PET-MAD-S 1.6 (machine-learned potential) predicts that substitutional silver on the palladium site (Ag_Pd) in CaMg8Pd4 [No. 12] (site fraction 1/8) has an energy of substitution of 1.01 eV. r²SCAN predicts that substitutional zinc on the gold site (Zn_Au) in NiAs-type AuSn (site fraction 1/16) has an energy of substitution of 0.29 eV. MACE-MPA-0 (machine-learned potential) predicts that substitutional nickel on the cobalt site (Ni_Co) (next to 4 Co, 4 Ru and 4 Ta) in Ta2Ru3Co3 [No. 99] (site fraction 1/12) has an energy of substitution of -0.36 eV. LDA predicts that substitutional gallium on the tin site (Ga_Sn) in SnSi5C6 [No. 25] (site fraction 1/6) (remark: doubtful: it includes the strain energy of another functional's geometry) has an energy of substitution of -0.54 eV. SevenNet-l3i5 (machine-learned potential) predicts that substitutional rhenium on the ruthenium site (Re_Ru) in layered perovskite distrontium ruthenate (site fraction 1/5) has an energy of substitution of -1.98 eV. r²SCAN gives substitutional zinc on the indium site (Zn_In) in Ag5In [No. 160] (site fraction 1/4) (remark: doubtful) an energy of substitution of -0.20 eV. PET-OMAD-S (machine-learned potential) gives substitutional cadmium on the tin site (Cd_Sn) (next to 3 Au and 1 Sb) in Au2Sn2Sb [No. 36] (site fraction 1/12) an energy of substitution of 0.04 eV. r²SCAN gives Ti substituting for Y in Y2HfP3 [P-3m1] (1 in 8) an energy of substitution of 2.10 eV. LDA gives substitutional tin on the selenium site (Sn_Se) in wurtzite cadmium selenide [No. 186] (site fraction 1/18) (remark: doubtful: it includes the strain energy of another functional's geometry) an energy of substitution of 3.27 eV. r²SCAN predicts that substitutional cadmium on the germanium site (Cd_Ge) (next to 6 Pd and 3 Ti) in TiPdGe [No. 189] (site fraction 1/9) has an energy of substitution of 1.80 eV. r2SCAN+D3(BJ) gives Zr substituting for Hf in HfS3 [P21/m] (1 in 12) an energy of substitution of -0.19 eV. PBEsol gives Sn substituting for Ga in Ca2InGaN2 [P4mm] (1 in 4) an energy of substitution of 0.54 eV. r2SCAN+SOC gives substitutional silicon on the germanium site (Si_Ge) in Ni5SnGe [No. 123] (site fraction 1/4) an energy of substitution of -0.76 eV. PBEsol gives substitutional cerium on the gadolinium site (Ce_Gd) in hexagonal gadolinium(III) oxide (site fraction 1/12) an energy of substitution of 0.76 eV. PET-MAD-S 1.6+D3(BJ) (machine-learned potential) gives substitutional gallium on the titanium site (Ga_Ti) in Pb2ZrTiO6 (PZT 50/50) [No. 160] (site fraction 1/4) an energy of substitution of 4.91 eV. PET-OMat-S (machine-learned potential) gives Cd substituting for Pt in L12 Pt3In [Pm-3m] (1 in 24) an energy of substitution of -0.06 eV. PBEsol gives substitutional tellurium on the phosphorus site (Te_P) (site 1 of 2) in Al3PAs2 [No. 6] (site fraction 1/8) (remark: doubtful: the k-mesh, or the interpolation on it, may be too coarse) an energy of substitution of 1.17 eV. HSE06 predicts that substitutional silver on the gold site (Ag_Au) (next to 12 Au) in NiAu3 [No. 123] (site fraction 1/24) has an energy of substitution of -0.17 eV. rVV10 gives substitutional copper on the vanadium site (Cu_V) in 211 MAX phase vanadium aluminum carbide (site fraction 1/16) (remark: doubtful: it includes the strain energy of another functional's geometry) an energy of substitution of 2.50 eV. PBEsol predicts that substitutional bismuth on the germanium site (Bi_Ge) (site 2 of 3) in BaSrGe3 [No. 15] (site fraction 1/18) has an energy of substitution of 0.14 eV. rev-vdW-DF2 predicts that substitutional bismuth on the germanium site (Bi_Ge) (site 2 of 3) in Ca2Pt3PdGe4 [No. 21] (site fraction 1/12) (remark: doubtful: it includes the strain energy of another functional's geometry) has an energy of substitution of 1.23 eV. r2SCAN+D3(BJ) predicts that substitutional phosphorus on the selenium site (P_Se) (site 2 of 4) in HfZrSn2Se8 [No. 164] (site fraction 1/24) (remark: doubtful) has an energy of substitution of 2.14 eV. HSE06 gives As substituting for V in A15 V3Ge [Pm-3n] (1 in 24) an energy of substitution of -0.06 eV. r²SCAN predicts that substitutional silicon on the aluminum site (Si_Al) (next to 6 Al, 2 Cu, 2 Ti and 2 W) in Ti2WCuAl8 [No. 38] (site fraction 1/24) has an energy of substitution of 0.34 eV. PBEsol predicts that Pb substituting for Zn in ZnTe [P6422] (1 in 12) (remark: doubtful) has an energy of substitution of 0.69 eV. HSE06 predicts that substitutional arsenic on the silicon site (As_Si) (site 3 of 5) in Si5C [No. 10] (site fraction 1/20) has an energy of substitution of -0.19 eV. PBEsol gives substitutional silicon on the gallium site (Si_Ga) (next to 4 Co and 4 Fe) in FeCo3Ga4 [No. 123] (site fraction 1/16) an energy of substitution of -0.82 eV. r²SCAN gives substitutional iron on the iridium site (Fe_Ir) in Ba2IrO4 [No. 139] (site fraction 1/5) (remark: doubtful: the cells may be in different spin or electronic states, so their differences needn't come from the stated change) an energy of substitution of -3.12 eV. r²SCAN predicts that Sn substituting for Al in Sr2AlBiO6 [P21/c] (1 in 4) has an energy of substitution of 3.56 eV. r²SCAN predicts that substitutional osmium on the iron site (Os_Fe) (next to 3 Fe and 5 Si) in Fe11Si5 [No. 221] (site fraction 1/22) (remark: doubtful) has an energy of substitution of -0.29 eV. HSE06 gives substitutional zirconium on the strontium site (Zr_Sr) (next to 12 Al, 1 Ca and 3 Sr) in Sr3CaAl8 [No. 8] (site fraction 1/9) an energy of substitution of 0.09 eV. HSE06 predicts that substitutional zinc on the manganese site (Zn_Mn) in tau-manganese aluminum (site fraction 1/16) (remark: doubtful) has an energy of substitution of 0.23 eV.